compound & symmetry & system & method & strain perpendicular to both the pulling direction and [010] at 12.5% axial extension [%] & strain perpendicular to both the pulling direction and [010] at 13.8% axial extension [%] & strain perpendicular to both the pulling direction and [010] at 15% axial extension [%] \\
\hline
Mo & Im-3m, #229 & ordered Ru-for-Mo substitution (1 per 16 Mo sites), charge-neutral Mo15Ru cell with Pm-3m symmetry, uniaxial tensile loading along [100], all other stress components relaxed to zero & r2SCAN & -3.5 & -4.0 & -4.5 \\